When the (101̄0) surface of titanium tantalum carbide TiTaC₂ [P3̄m1] (8.9 Å thick layer) is calculated with r2SCAN, the surface energy is 3.83 J m⁻². We ran r2SCAN on the (001) surface of PdAu3Sn6 [P21/c] (4.8 Å film) and found that its workfunction is 4.53 eV. When a neutral In interstitial in indium gallium aluminum antimonide In₃Ga₃AlSb₇ [P1] (28-atom supercell, referenced to the pure elements) is calculated with PBEsol (remark: doubtful: it includes the strain energy of another functional's geometry), the defect formation energy is 1.46 eV. When Pd incorporated on the Au sublattice (site 1 of 5) in intermetallic Au₅In₉Sn [Cm] (1/15 substitution) is calculated with MACE-MPA-0 (machine-learned potential), the energy of substitution is -0.52 eV. When a Zr₆GeBi₂(101̄0) slab [P6̄2m] (13.2 Å thick layer) is calculated with PBEsol, the electronic density of states near the Fermi level (within about 0.2 eV) is 0.858 states/eV per atom. We ran r2SCAN+D3(BJ) on a neutral Zr-site vacancy (site 1 of 2) in hafnium zirconium tantalum selenide HfZr₂TaSe₈ [P2/m] (cell size N_atoms = 24) and found that its electronic density of states near the Fermi level (within about 0.4 eV) is 0.528 states/eV per atom. We ran HSE06 on Se incorporated on the Pt sublattice in platinum telluride PtTe [R3̄m] (1/14 substitution) (remark: doubtful: it includes the strain energy of another functional's geometry) and found that its energy of substitution is 1.59 eV. We ran HSE06 on Cs₂K₄IBr₅ [Cmmm] and found that its volume is 44.1 Å³ per atom. When intermetallic CuAg₄Au₃Al [Cm] is calculated with PBEsol, the volume is 16.0 Å³ per atom. When a neutral Ta-site vacancy in intermetallic TaRu₂Pt [P4/mmm] (cell size N_atoms = 32) is calculated with r2SCAN, the mean radial shift ⟨Δr⟩ of the defect's first neighbours (negative if inward) is -0.022 Å and the maximum change in position of a host atom is 0.031 Å. When Mg₄Cd₄S₄TeSe₃ [I4/mmm] is calculated with PBEsol (remark: doubtful: the cell and its end members may not have kept one structure), the alloy formation enthalpy from the P4/mmm parent compounds MgCdSSe and MgCdSTe is 7.030 meV/atom. We ran r2SCAN+D3(BJ) on a K₃NbSe₂Te₂(110) slab [Fmm2] (8.1 Å thick layer) and found that its ionisation energy is 5.43 eV. We ran r2SCAN+rVV10 on the (001) surface of VP4 [C2/c] (8.1 Å film) and found that its workfunction is 5.22 eV. We ran GAM on a sheet of Hf2S3Se [Pm] (2 layers) and found that its directional harmonic mean hole mass ⟨1/mh*⟩⁻¹ is 0.247 m₀. We ran PBEsol on a neutral Fe-site vacancy (site 1 of 3) in iron nickel boride Fe₅NiB₆ [Amm2] (cell size N_atoms = 36) and found that its electronic density of states near the Fermi level (within about 0.4 eV) is 0.653 states/eV per atom, its spin polarization around the Fermi energy is -32.71 %, its net spin magnetization integrated over the cell is 10.84 μB and its maximum site-projected spin moment is 1.129 μB. When IrGeSe [P2₁] is calculated with HSE06, the theoretical smallest direct gap is 1.517 eV. We ran BEEF-vdW on In4GaP4Sb [Imm2] (remark: doubtful: it includes the strain energy of another functional's geometry) and found that its formation enthalpy is -0.17 eV/atom. When the calcium oxide CaO₂ [Pa3̄] is calculated with TASK, the theoretical band gap is 4.87 eV. When Ag incorporated on the Pt sublattice in intermetallic CoPtNiAl₃ [P4/mmm] (1/8 substitution) is calculated with r2SCAN, the energy of substitution is 1.90 eV. We ran PBEsol on Ti3Fe2Ru4Si3 [Imm2] and found that its incompressibility is 259 GPa. When the hafnium molybdenum germanide HfMoGe [Pnma] is calculated with rMS-RPBEl, the theoretical band gap is 0.00 eV. When Sb substituting for Te in Ba2OTe [P4/nmm] (25% Sb) is calculated with HSE06 (remark: doubtful: the cells may be in different spin or electronic states, so their differences needn't come from the stated change), the theoretical widest gap in the density of states around EF is 1.523 eV, the theoretical gap between the highest occupied and lowest unoccupied levels is 0.000 eV and the maximum site-projected spin moment is 0.510 μB. Experiment gives undoped Ba2OTe (P4/nmm) an optical gap of 3.0 eV (approximate value). When a (110)-oriented slab of intermetallic Co₂GaAl (ca. 8 Å thick, outermost aluminum exchanged for manganese) is calculated with HSEsol (remark: doubtful), the workfunction is 4.77 eV. We ran PBEsol on the (100) surface of cadmium zinc sulfide CdZnS₂ [Pmn2₁] (5.9 Å thick layer) and found that its ionisation energy is 6.11 eV.